Simulation summary

Formula	Space group	Case	Functional	Remark	Result
SiC	F4̄3m	substitutional V on the Si site at the (111) extrinsic stacking fault, defect charge of +1	DFT (r2SCAN)	not checked against measurements	dopant segregation energy at the site closest to the fault plane, taken from the side of the polar fault with the lower dopant energy, negative values meaning segregation is favored 0.178 eV; minimum segregation energy over sites near the planar fault, for the side of the polar fault on which the defect has the lower energy, negative if bound to the fault 0.052 eV
GaN	P63mc	Be on Ga's site at the extrinsic stacking fault on (0001), charge -1	DFT (r2SCAN)	not checked against measurements	dopant segregation energy at the site closest to the fault plane, taken from the side of the polar fault with the lower dopant energy, negative values meaning segregation is favored 0.185 eV; minimum segregation energy over sites near the planar fault, for the side of the polar fault on which the defect has the lower energy, negative if bound to the fault 0.012 eV
Zn in place of one Co atom 0.1 Å below the Co/Si-terminated CoSi(100) surface	-	-	RPBE on rescaled rev-vdW-DF2 geometries	the same calculation in rev-vdW-DF2 missed its lab check on pure metals	impurity segregation energy, E(this site) − E(same site type 4.3 Å deep) -1.49 eV
substitutional Al on the Ti site 1.0 Å below the Si-terminated C49-TiSi₂(021) surface	-	axes a < c < b, Al relaxes off the site	r²SCAN+rVV10 on rescaled rev-vdW-DF2 geometries	the same calculation in rev-vdW-DF2 missed its lab check on pure metals; the real surface would probably be partly covered by its own adatoms; reference state: metastable, as a structure with a displaced host atom lies lower	impurity segregation energy, E(this site) − E(same site type 4.5 Å deep) -1.29 eV
Ta	Im3̄m	Os_Ta at the (112) CTB, with an in-plane translation away from the ideal structure	PBEsol on r²SCAN geometries	not checked against measurements	ΔE_seg (site adjacent to the fault plane, nearest position, negative = segregation favored) 0.263 eV; ΔE_seg (most favorable site near the fault, negative = segregation favored) 0.102 eV
GaAs	F-43m	C on Ga's site at the antiphase boundary on (110), after sliding sideways from the ideal structure, charge +1	PBEsol on rescaled r²SCAN geometries (VASP)	not checked against measurements; the reference site may not be converged	ΔE_seg (site adjacent to the fault plane, nearest position, negative = segregation favored) -0.693 eV
ScAl₃	Pm3̄m	chromium on an aluminum site at an antiphase domain boundary lying on (111), R = 1/2[11̄0]	RPBE on r²SCAN geometries	not checked against measurements	ΔE_seg (site adjacent to the fault plane, nearest position, negative = segregation favored) 0.070 eV; ΔE_seg (most favorable site near the fault, negative = segregation favored) -0.392 eV
Ir	Fm3̄m	Pd_Ir at the unstable stacking fault along the 1/6[112̄] slip path on (111)	DFT (r2SCAN)	not checked against measurements	ΔE_seg (site adjacent to the fault plane, nearest position, negative = segregation favored) -0.219 eV; change in fault energy per 1% of sites, estimated for a dilute random solid solution -7.1 mJ/m²
AlIr	Pm3̄m	manganese on an iridium site at an antiphase domain boundary lying on (110), 1/2[11̄1] shift, after a sideways translation away from the ideal geometry	PBEsol on r²SCAN geometries	not checked against measurements; the reference site may not be converged; a structure wasn't relaxed in its final electronic state; the guest's magnetic state differs between sites	ΔE_seg (site adjacent to the fault plane, nearest position, negative = segregation favored) 0.551 eV
(112) slab of tetragonal MoSi₂ with one I atom substituted at the Mo site 3.1 Å below its Si-terminated surface	-	-	r²SCAN+rVV10 on rescaled rev-vdW-DF2 geometries	the same calculation in rev-vdW-DF2 missed its lab check on pure metals; metastable, as a structure with a displaced host atom lies over 1 eV lower; reference state: metastable, as a structure with a displaced host atom lies lower	impurity segregation energy, E(this site) − E(same site type 5.0 Å deep) -1.02 eV
Cu	Fm3̄m	substitutional Be on the Cu site at the (111) extrinsic stacking fault	RPBE on r²SCAN geometries	not checked against measurements	ΔE_seg (site adjacent to the fault plane, nearest position, negative = segregation favored) -0.005 eV; ΔE_seg (most favorable site near the fault, negative = segregation favored) -0.027 eV
Al-terminated NiAl(100) with one Ni atom 1.4 Å below the surface replaced by F	-	F does not stay on-site when relaxed	BEEF-vdW on rescaled rev-vdW-DF2 geometries	the same calculation in rev-vdW-DF2 missed its lab check on pure metals; metastable, as the impurity lies over 1 eV lower away from the site	impurity segregation energy, E(this site) − E(same site type 4.3 Å deep) -0.17 eV